Task: estimate the ωB97M-V without VV10//ωB97X-D3(BJ) result for gaseous GaH2 (name: gallium dihydride).
Answer: μ$_{tot}$ 0.29 D

Q: What does scalar-relativistic r2SCAN give for the isolated neutral C–Cl diatomic system (most stable electronic state found, plus sign indicates excess positive charge on the Cl side)?
A: The electric dipole moment μ(r = 1.4 Å) is 2.60 D.

Task: estimate the ωB97M-V without VV10//ωB97X-D3(BJ) result for gaseous InH(NMe2) (name: (dimethylamido)hydridoindium).
Answer: μ$_{tot}$ 0.45 D

Q: What does ωB97M-V without VV10//ωB97X-D3(BJ) give for gaseous MoCp2Cl2 (name: dichlorobis(cyclopentadienyl)molybdenum)?
A: The μ$_{tot}$ is 7.07 D.

Q: What does PBE0-D3(BJ) give for gaseous CH3C(O)CHCO?
A: The magnitude of the electric dipole moment, μ is 2.18 D, the energy of the highest occupied molecular orbital (HOMO) is -7.61 eV, the calculated HOMO-LUMO gap (E$_{LUMO}$ − E$_{HOMO}$) is 5.96 eV, the zero-point vibrational energy is 186.1 kJ mol⁻¹ and the standard entropy S° at 298 K is 332 J/(mol K).

Task: estimate the ωB97M-V without VV10//ωB97X-D3(BJ) result for gaseous MnH(CO)4 (name: tetracarbonylhydridomanganese).
Answer: μ$_{tot}$ 1.59 D

Q: What does rev-vdW-DF2 give for gaseous Ga(hmds)2(C7H13N)H (C7H13N has SMILES C1CN2CCC1CC2) (from the crystal with space group P-1, 2 formula units per primitive cell)?
A: The total dipole moment μ$_{tot}$ is 5.78 D and the mean r(Ga–N) is 1.999 Å.

Q: What does ωB97M-V without VV10//ωB97X-D3(BJ) give for gaseous ZrClBr (name: bromochlorozirconium)?
A: The μ$_{tot}$ is 1.69 D.

Task: estimate the ωB97X-D3(BJ) result for gaseous Hf(OSi(OH)(OSiH3)2)(MeCp)(CH3)2.
Answer: μ$_{tot}$ 1.81 D

Task: estimate the ωB97M-V without VV10//ωB97X-D3(BJ) result for gaseous AsH(CF3) (name: hydrido(trifluoromethyl)arsenic).
Answer: μ$_{tot}$ 1.99 D

Task: estimate the ωB97M-V without VV10//ωB97X-D3(BJ) result for gaseous GaMe2(OiPr) (name: isopropoxodimethylgallium).
Answer: μ$_{tot}$ 1.55 D

Q: What does ωB97X-D3(BJ) give for gaseous Mo(HCOO)(OH)I2?
A: The μ$_{tot}$ is 3.59 D.

Q: What does PBE0-D3(BJ) give for gaseous BCl3(OMe2)?
A: The molecular dipole is 5.99 D, the HOMO eigenvalue is -8.03 eV, the calculated frontier orbital energy gap is 7.51 eV, the ZPVE is 239.3 kJ mol⁻¹, the standard entropy S° at 298 K is 392 J/(mol K) and the calculated harmonic wavenumber of the strongest IR absorption band is 799 cm⁻¹.

Task: estimate the ωB97M-V without VV10//ωB97X-D3(BJ) result for gaseous Ru(OMe)3 (name: trimethoxoruthenium).
Answer: μ$_{tot}$ 1.14 D

Q: What does rev-vdW-DF2 give for gaseous BF3 (from the crystal with space group P-1, 8 formula units per primitive cell)?
A: The total dipole moment μ$_{tot}$ is 0.00 D, the smallest harmonic vibrational wavenumber ν̃_min is 453 cm⁻¹ and the mean r(B–F) is 1.327 Å.

Q: What does PBE0-D3(BJ) give for gaseous Ag(iPrCp)?
A: The molecular dipole is 3.46 D, the HOMO eigenvalue is -5.59 eV, the calculated frontier orbital energy gap is 3.11 eV, the ZPVE is 437.2 kJ mol⁻¹, the standard entropy S° at 298 K is 419 J/(mol K) and the calculated harmonic wavenumber of the strongest IR absorption band is 3041 cm⁻¹.

Task: estimate the ωB97M-V without VV10//ωB97X-D3(BJ) result for gaseous ZrMeF2 (name: difluoro(methyl)zirconium).
Answer: μ$_{tot}$ 1.25 D

Q: What does ωB97X-D3(BJ) give for gaseous NbCl4?
A: The μ$_{tot}$ is 0.01 D.

Q: What does ωB97X-D3(BJ) give for gaseous Ru(acac)Cl(CO)2 (acac: acetylacetonate)?
A: The μ$_{tot}$ is 6.25 D.

Q: What does ωB97M-V without VV10//ωB97X-D3(BJ) give for gaseous [InBr3]2 (name: indium tribromide dimer)?
A: The μ$_{tot}$ is 0.01 D.

Task: estimate the ωB97M-V without VV10//ωB97X-D3(BJ) result for gaseous MoOCl (name: chlorooxomolybdenum).
Answer: μ$_{tot}$ 1.63 D

Task: estimate the ωB97X-D3(BJ) result for gaseous MoO(NH2NH)F3.
Answer: μ$_{tot}$ 7.24 D

Task: estimate the ωB97M-V without VV10//ωB97X-D3(BJ) result for gaseous WOBr (name: bromooxotungsten).
Answer: μ$_{tot}$ 1.60 D

Task: estimate the ωB97M-V without VV10//ωB97X-D3(BJ) result for gaseous HfF4 (name: hafnium tetrafluoride).
Answer: μ$_{tot}$ 0.01 D

Q: What does ωB97X-D3(BJ) give for gaseous SiH3N(C(CH3)(NCH(CH3)2))(CH(CH3)2)?
A: The μ$_{tot}$ is 3.17 D.

Q: What does ωB97M-V without VV10//ωB97X-D3(BJ) give for gaseous FeCpH(CO) (name: carbonyl(cyclopentadienyl)hydridoiron)?
A: The μ$_{tot}$ is 1.70 D.

Q: What does ωB97M-V without VV10//ωB97X-D3(BJ) give for gaseous Ru(CO)3(py) (name: tricarbonyl(pyridine)ruthenium)?
A: The μ$_{tot}$ is 7.90 D.

Task: estimate the ωB97M-V without VV10//ωB97X-D3(BJ) result for gaseous Li(O2CH) (name: (formato)lithium).
Answer: μ$_{tot}$ 3.88 D

Q: What does PBE0-D3(BJ) give for gaseous [Sc(SiMe3)3]2?
A: The molecular dipole is 0.07 D, the HOMO eigenvalue is -5.26 eV, the calculated frontier orbital energy gap is 3.53 eV, the ZPVE is 1755.1 kJ mol⁻¹, the standard entropy S° at 298 K is 1142 J/(mol K) and the calculated harmonic wavenumber of the strongest IR absorption band is 852 cm⁻¹.

Task: estimate the PBE0-D3(BJ) result for gaseous Cr(triaz)3 (triaz: 1,3-diisopropyltriazenido).
Answer: molecular dipole 0.23 D, HOMO eigenvalue -5.89 eV, calculated frontier orbital energy gap 4.73 eV, ZPVE 1617.0 kJ mol⁻¹, standard entropy S° at 298 K 879 J/(mol K) and calculated harmonic wavenumber of the strongest IR absorption band 1418 cm⁻¹

Task: estimate the rev-vdW-DF2 result for gaseous Cl5Sb, the monomer of Sb2Cl10 (SMILES [Cl][Sb-]1([Cl])([Cl])([Cl])[Cl+][Sb-]([Cl])([Cl])([Cl])([Cl])[Cl+]1) (from the crystal with space group P21/c, 4 formula units per primitive cell).
Answer: total dipole moment μ$_{tot}$ 0.00 D and smallest harmonic vibrational wavenumber ν̃_min 53 cm⁻¹

Q: What does PBE0-D3(BJ) give for gaseous Co(dmp)3 (dmp: 3-dimethylaminopropyl) (remark: a ground state's spin is unsure)?
A: The molecular dipole is 4.84 D, the HOMO eigenvalue is -5.26 eV, the calculated frontier orbital energy gap is 4.92 eV, the ZPVE is 1334.1 kJ mol⁻¹, the standard entropy S° at 298 K is 634 J/(mol K) and the calculated harmonic wavenumber of the strongest IR absorption band is 2987 cm⁻¹.